First-principles data

Crystal, Symmetry, Case, Functional, Remark, Result
α-cristobalite SiO2(101) surface with 4.9 single silanol groups per nm², -, "band of the antisymmetric Mo-Cl stretch of Cl bonded to Mo (one mode per cell) at the reacting site after the step O-MoCl4* + N2H4 → O-MoCl3(NHNH2)* + HCl (earlier: MoCl5 binds at O-H and loses Cl as HCl), 1.6 nm² surface cell", rev-vdW-DF2, such values missed their lab check in r2SCAN+rVV10; the product may have lower forms, wave number (harmonic) 418 cm-1
(-111) facet of monoclinic HfO2 hydroxylated to 2.3 terminal and 2.3 bridging OH sites per nm², -, "band of the Mo-Cl stretch of Cl bonded to Mo (mixed with the Hf-O stretch of O bonded to Hf and Mo; Hf-O stretch of OH bonded to two Hf; 2 modes per cell) at the reacting site after the step O-H* + MoO2Cl2 → O-MoO2Cl* + HCl, 1.3 nm² surface cell", rev-vdW-DF2, "such values missed their lab check in r2SCAN+rVV10; the product may have lower forms; less sure, as it couples to atoms that were held", intensity-weighted band centre (harmonic) 404 cm-1
Mo(110) (clean), -, "band of the antisymmetric C-H stretch of CH3 bonded to Mo and Si (2 modes per cell) at the reacting site before the step F* + SiMe3* → SiMe3F (earlier: SiMe3F dissociates at its bond to F), 1.1 nm² surface cell", PBEsol, such values missed their lab check in r2SCAN+rVV10, intensity-weighted band centre (harmonic) 3043 cm-1
OH-terminated α-Al2O3(1-102) with 4.1 terminal OH nm⁻² and 4.1 bridging OH nm⁻², -, "band of the bend of OH bonded to three Al (the higher in wavenumber of 2 such; 4 modes per cell) at the reacting site before the step O-H* + HfCl4 → O-HfCl3* + HCl, 1.2 nm² surface cell", r²SCAN+rVV10, such values missed their lab check in r2SCAN+rVV10, intensity-weighted band centre (harmonic) 1236 cm-1; harmonic wavenumber with deuterium substituted for hydrogen 910 cm-1
(0001) surface of β-Si3N4 bearing 6.0 NH2 and 6.0 NH per square nanometer, -, "band of the Mo-N stretch of N bonded to Mo and Si (mixed with the Si-N stretch of N bonded to Mo and Si; twist of NH2 bonded to two Si; one mode per cell) at the reacting site before the step N-MoF5* + NH3 → N-MoF4(NH2)* + HF (earlier: MoF6 binds at N-H and loses F as HF; one surface proton had also moved), 1.5 nm² surface cell", r²SCAN+rVV10, such values missed their lab check in r2SCAN+rVV10, wave number (harmonic) 1108 cm-1
bare Ru(0001), -, "band of the antisymmetric Si-C stretch of CH3 bonded to Ru and Si (one mode per cell) at the reacting site after the step SiHMe3 → SiMe3* + H*, 1.0 nm² cell", r²SCAN+rVV10, such values missed their lab check in r2SCAN+rVV10; the product may have lower forms, wave number (harmonic) 618 cm-1; harmonic wavenumber with deuterium substituted for hydrogen 580 cm-1
Ir(111) (clean), -, "band of the skeletal bend at N bonded to two C and two Ir (mixed with the antisymmetric Ir-N stretch of N bonded to two C and two Ir; skeletal bend at Ir bonded to 9 Ir and N; the 2nd highest in wavenumber of 3 such; one mode per cell) at the reacting site before the step SiMe3* → SiMe2* + Me* (earlier: SiMe3(NMe2) dissociates at its bond to NMe2), 1.0 nm² surface cell", rev-vdW-DF2, such values missed their lab check in r2SCAN+rVV10, wave number (harmonic) 417 cm-1
amorphous InGaZnO4 surface with 6.9 OH groups per nm², -, "band of the O-H stretch of OH bonded to two Zn (one mode per cell) at the reacting site before the step O-H* + TiCl4 → O-TiCl3* + HCl, 1.2 nm² surface cell", rev-vdW-DF2, "such values missed their lab check in r2SCAN+rVV10; one small patch, and a learned potential made the glass", wave number (harmonic) 3506 cm-1
cubic Y2O3, Ia-3, "Al on Y's site next to Ge on Y's site, charge -1, C1 symmetry, local vibrational mode: the 2nd highest of 3 found about its light atoms, mainly a stretch of O-Al", r2SCAN, "its lab check passed, but had no case like this", wave number within the harmonic approximation 660 cm-1
α-quartz GeO2, P3121, "Al on Ge's site next to Si on Ge's site, charge -1, C1 symmetry, local vibrational mode: the 3rd highest of 11", RPBE at r²SCAN's lattice, "its lab check passed, but had no case like this; may lie within the host's longitudinal optical band", wave number within the harmonic approximation 944 cm-1
hexagonal gallium mononitride, -, "B_{Ga}-As_{N} associate, charge +2, C1 symmetry, local vibrational mode: the 2nd highest of 8", PBEsol at r²SCAN's lattice, -, wave number within the harmonic approximation 897 cm-1
hexagonal lanthanum sesquioxide, No. 164, "Sr_{La}-Si_{La} associate, charge -2, C1 symmetry, local vibrational mode: the highest of 2, mainly a stretch of O-Si", HSE06 at r²SCAN's lattice, "its lab check passed, but had no case like this; the structure may be metastable in r2SCAN", wave number within the harmonic approximation 713 cm-1
zincblende gallium monoarsenide, No. 216, "Li_{i}-Ga_{As} associate, charge 0, Cs but nearly C3v symmetry, local vibrational mode: the 2nd highest of 4", HSE06 at r²SCAN's lattice, -, harmonic frequency calculated in the 64-atom host supercell with one k-point 338 cm-1
2H-moly disulfide, -, "H_{i}-O_{S} associate, 2H polytype, at the measured lattice, charge 0, Cs symmetry, local vibrational mode: the 2nd highest of 4, a bend or wag of H across its bond to O", r2SCAN, -, wave number within the harmonic approximation 802 cm-1; harmonic vibrational frequency of the deuterated defect (H → D) 614 cm-1; harmonic vibrational frequency with ¹⁸O substituted for ¹⁶O at the defect O atom 796 cm-1
"bare Si(100), with buckled dimers (p(2×2))", -, "gain peak (mostly the antisymmetric C-H stretch of CH3 bonded to N) in the infrared difference spectrum (after less before, reacting groups only, field normal to the surface, 20 cm-1 line width) of the step Hf(NEtMe)4 → Hf(NEtMe)3* + NEtMe*, 1.2 nm² cell", r²SCAN+rVV10, the product may have lower forms, wave number (harmonic) 3009 cm-1
alpha-tin(II) oxide, -, "H_{i}-K_{Sn} associate, charge 0, C1 but nearly Cs symmetry, local vibrational mode: the 2nd highest of 3, a bend or wag of H across its bond to O", RPBE at r²SCAN's lattice, the structure may be metastable in r2SCAN, wave number within the harmonic approximation 1000 cm-1
zincblende aluminium arsenide, -, "H_{i}-C_{As} associate, charge 0, C3v symmetry, local vibrational mode: the highest of 9, mainly a stretch of C-H", HSE06 at r²SCAN's lattice, -, harmonic frequency calculated in the 64-atom host supercell with one k-point 2815 cm-1
pristine MgO(100), -, "band of the antisymmetric C-H stretch of CH3 bonded to Si (4 modes per cell) at the reacting site after the step SiMe3(NMe2) → SiMe3* + NMe2*, 1.4 nm² surface cell", r²SCAN+rVV10, such values missed their lab check in r2SCAN+rVV10; the product may have lower forms, intensity-weighted band centre (harmonic) 3097 cm-1; anharmonic wavenumber estimated from a Morse potential 2968 cm-1; harmonic wavenumber with deuterium substituted for hydrogen 2288 cm-1